When Ca2LaGaCu2Se6 in Pm is calculated with HSE06, the computed bandgap energy is 0.8 eV.
When TlMnF3 in Pm-3m (+1% strain applied along the [001] axis) is calculated with PBEsol, the average volume per atom is 15 Å³ per atom.